Simulation summary

Crystal; Symmetry; Case; Theory; Remark; Result
Ga3AlAsSb3; R3m; -; GGA-PBEsol; -; cell volume per atom 27 Å³ per atom
Zr₄S₅Te₃; Pm, monoclinic; lattice fixed to that of Pt₄S₅Te₃; HSE06+D3(BJ); doubtful: a control may not isolate what it is meant to, or may not be quite as described; density of states within about 0.4 eV of the Fermi energy 0.117 states/eV per atom
CsBrF₆; R-3m, rhombohedral; -; rSCAN; -; computed minimum direct energy gap 4.513 eV
Mg₄CdHgTe₆; P1, triclinic; -; MACE-MPA-0 (machine-learned potential); -; "Voigt–Reuss–Hill shear modulus 12.52 GPa; Young's modulus E in the Hill approximation 33.37 GPa; Poisson's ratio from the Hill-averaged bulk and shear moduli 0.333; vL (polycrystal) 3.294 km s⁻¹; transverse elastic wave velocity in the polycrystal 1.650 km s⁻¹; Debye temperature derived from elastic moduli 167.8 K"